According to DD-r²SCAN, a C-on-Al substitution in w-AlN (overall spin moment 1 μB when the defect charge is +2, 0 μB when it is +1) (remark: one vibration describes it poorly; such barriers missed their lab check, and real ones can be far lower) has a classical capture barrier from the configuration-coordinate curves (hole capture at charge +1) of 0.48 eV. At the G0W0@ωB97X-D3(BJ)//ωB97X-D3(BJ) level, gaseous Zn(iPr)2 (name: diisopropylzinc) (remark: not checked against measurements) shows a binding energy of occupied level 8 (counted from the highest, with levels of like energy grouped) of 14.8 eV, a binding energy of occupied level 9 (counted from the highest, with levels of like energy grouped) of 15.0 eV, a binding energy of occupied level 10 (counted from the highest, with levels of like energy grouped) of 16.2 eV, a binding energy of occupied level 11 (counted from the highest, with levels of like energy grouped) of 16.5 eV, a binding energy of occupied level 12 (counted from the highest, with levels of like energy grouped) of 18.6 eV and a binding energy of occupied level 13 (counted from the highest, with levels of like energy grouped) of 18.9 eV. At the HSE06-D3(BJ)//r²SCAN+rVV10 level, the etch step (*N)SiF3 + FNO(g) → *N(NO) + SiF4(g) (FNO breaking the last Si-N back bond; once the site has reacted with 2 HF) on NH2/NH-terminated β-Si3N4(0001) (6.0 NH2/nm², 6.0 NH/nm²) (lateral cell size: 1.50 nm²) (remark: not checked against measurements) shows an adsorption energy before reaction (negative if bound) of -0.39 eV, a reaction energy (from the separated reactants to the separated products) of -1.26 eV, a reaction energy (from the separated reactants to the separated products, at the best site found) of -1.39 eV, a reaction energy (from the separated reactants to the adsorbed products, before desorption) of -1.50 eV and a desorption energy of the gaseous product of 0.24 eV. According to RPBE on rescaled r²SCAN geometries, one S atom captured by the Al monovacancy in ScAl (Pm-3m) (S with 1 Al and 4 Sc neighbors, incl. Al vacancy formation, μ_S from H2S with H2 as product, μ_Al from pure Al) (remark: not checked against measurements) has a solution energy (without zero-point energy) of -0.08 eV and a solution energy (with zero-point energy from r2SCAN) of -0.16 eV. According to DFT-HSE06, Ge on P's site in zinc-blende InP (F-43m) (charge 0, spin 1/2, about C1 symmetry, nucleus: P with 4 In at 2.56 to 2.58 Å, 4.19 Å from the atom with the most spin) (remark: sensitive to the k-mesh; the isotropic part lacks core polarization) has an isotropic ³¹P hyperfine coupling a of 35.0 MHz and an axial ³¹P hyperfine coupling b (A∥ = a + 2b) of 27.5 MHz. At the DFT-r2SCAN level, Ru (Fm-3m) (in compression along [111], other stresses relaxed) (remark: past the first instability in r2SCAN) shows a stiffness of the softest long-wavelength acoustic wave (at 6% compressive strain) of 103.3 GPa, a stiffness of the softest long-wavelength acoustic wave (at 8% compressive strain) of 84.8 GPa and a stiffness of the softest long-wavelength acoustic wave (at 14% compressive strain) of 17.1 GPa. According to optB88-vdW//rev-vdW-DF2, the reaction AlCl3* → AlCl2* + Cl* on Al-terminated γ-TiAl(110) precovered with 4.4 N(CH3)2 per nm² (periodic surface cell of 1.37 square nanometres) (remark: the same calculation in rev-vdW-DF2 missed its lab check on clean surfaces' barriers; the saddle has no imaginary mode on a rigid slab; the layer rearranges into a higher form than its reference, and a lower one may exist; it binds differently on the clean surface) has an energy of the transition state less that on the clean surface, both relative to the gas of 1.04 eV. At the DFT-PBEsol level, the band of the antisymmetric C-H stretch of CH3 bonded to C (4 modes per cell) at the reacting site after the step Si-H* + Hf(MeCp)2Me(OMe) → Si-Hf(MeCp)2(OMe)* + CH4 on H-saturated Si(100)-2×1 (two H per dimer, one on each Si) (slab model with a cell area of 1.2 nm²) (remark: the product may have lower forms) shows a harmonic wavenumber (intensity-weighted mean) of 3022 cm-1. At the DFT-PBEsol level, C migration by the interstitial mechanism in Ni (Fm-3m) (path: the lowest for long-range travel) shows a migration barrier of 1.85 eV. At the r²SCAN molecular dynamics level, one impact of a neutral 25 eV Kr atom on W(110) without adsorbates (at normal incidence, aiming point 0.1 Å from the highest W atom, line of incidence 0.10 Å from surface W and 1.48 Å from W at a depth of 2.1 Å, substrate at 0 K) (remark: one trajectory, not a mean) shows a greatest depth of the Kr (below the host's highest atom, negative above it) of -1.53 Å, a closest approach of the projectile to any W atom of 1.66 Å and a greatest recoil energy of any of the slab's W atoms of 15.42 eV. At the B3LYP-D4/C-PCM level, the first transition state in the aqueous cleavage of the W-N bond of WO2(OH)-NHWO2OH (a cluster model of the oxidised surface of a nitride of W) by HCl (3 further explicit waters, etchant at 1 mol/L, its parts already together, a path on which the metal first binds the new group; at this point: W-Cl forms) shows a W-N distance (bond to the leaving group) of 2.163 Å, a magnitude of the imaginary frequency of 55 cm-1, a W-Cl distance (forming bond) of 3.537 Å and an angle between the forming bond and the bond to the leaving group of 66 degrees. According to LAK on r²SCAN geometries, a Zn atom (bonded to 4 O; 3.40 Å from the defect) at an O vacancy holding one H (charge +1; as H on metal; the missing O was bonded to 1 Ga and 2 Zn; nearest metals Ga at 1.8 Å, Zn at 2.1 Å, Zn at 2.8 Å, Zn at 3.2 Å and Zn at 3.3 Å) in a-InGaZnO (In:Ga:Zn = 1:1:4) (remark: such values missed their lab check; a learned potential made the glass; the sign means little, as η is near 1) has a quadrupole coupling C_Q of ⁶⁷Zn of -17.2 MHz.